DFT results

Formula; Method; Remark; Result
Σ9 (110) twist grain boundary in fcc Al; r2SCAN; not checked against measurements; "W_sep referenced to bulk-cut surfaces after relaxation 1.47 J/m2; bulk work of separation W_sep for the same planes as the GB 2.20 J/m2"
Σ59 (553)[1-10] symmetric tilt grain boundary in bcc W; r2SCAN; not checked against measurements; "W_sep referenced to bulk-cut surfaces after relaxation 4.98 J/m2; bulk work of separation W_sep for the same planes as the GB 7.85 J/m2"
the Σ3 (110)/(114)[1-10] asymmetric tilt grain boundary in diamond-cubic Si; r2SCAN; "not checked against measurements; may depend on the cell's size"; W_sep referenced to bulk-cut surfaces after relaxation 3.09 J/m2
Σ25(430)[001] symmetric tilt GB in fcc Au; r2SCAN; "not checked against measurements; may depend on the cell's size"; W_sep referenced to bulk-cut surfaces after relaxation 1.94 J/m2